Ac1 Li1 Pb1 S3 (space group P2₁/m) by r2SCAN+rVV10 → conduction-band density-of-states effective mass 1.4 mₑ, effective conduction band density of states (300 K) 4.3e+19 cm^-3, spacing of the two lowest CBs 0.34 eV, mh* 0.82 mₑ, hole DOS effective mass 1.3 mₑ, effective valence band density of states (300 K) 3.8e+19 cm^-3
argyrodite Cu₈SiS₆ by DFT (r2SCAN) → elastic shear modulus 28.7 GPa, Young's modulus E 76.8 GPa, Poisson coefficient 0.34, ρ_calc 5.24 g/cc, hydrostatic bulk modulus 79.6 GPa, universal anisotropy index A^U 0.22; vs experimental value: density = 5.2 g/cm³ (theoretical density from X-ray cell)
NH₄(C₂HO₄)(C₂H₂O₄)·2H₂O (space group P-1) by r2SCAN+rVV10 shifted to the HSE06 gap → E_onset (direct absorption, α = 1/μm) 5.14 eV, computed offset of the absorption onset above the band gap 0.16 eV, E_onset (direct absorption, α = 10/μm) 6.40 eV, optical absorption coefficient for vertical transitions at a wavelength of 589 nm 0.00 per μm, ideal solar cell efficiency η (thickness L = 0.5 μm, direct absorption) 0.0 %
D019 Ti₃In (space group P6₃/mmc) by DFT (r2SCAN) → elastic shear modulus 49.4 GPa, Young's modulus E 130 GPa, Poisson coefficient 0.31, ρ_calc 5.97 g/cc, hydrostatic bulk modulus 116 GPa, universal anisotropy index A^U 0.32
Ba1 Ge2 N2 O2 (space group Pbcn) by DFT (r2SCAN) → E_hull 1 meV/atom, cohesive energy per atom 5.02 eV/atom, ρ_calc 5.54 g/cc
At1 Cl5 Rb6 (space group C2/m) by r2SCAN+rVV10 → electron effective mass along a direction 4° from the reciprocal axis c* 0.41 mₑ, me* perpendicular to that axis 0.40 mₑ
Gd1 Ni2 O4 (space group Fd-3m) by r2SCAN+U → free-carrier plasma frequency 1.53 eV, vF,rms 1.36 ×10⁵ m/s, resistivity–mean free path product (ρλ) 33.3 ×10⁻¹⁶ Ω m², degree of transport spin polarisation 100 %
Co3 Ir3 Mo2 (space group Pm) by DFT (r2SCAN) → free-carrier plasma frequency 2.54 eV, vF,rms 2.43 ×10⁵ m/s, resistivity–mean free path product (ρλ) 21.3 ×10⁻¹⁶ Ω m², lowest Drude plasma frequency 2.26 eV, Drude plasma energy (maximum over directions) 2.96 eV, electrical resistivity times electron mean free path (ρ·λ) for transport along the best axis 15.8 ×10⁻¹⁶ Ω m²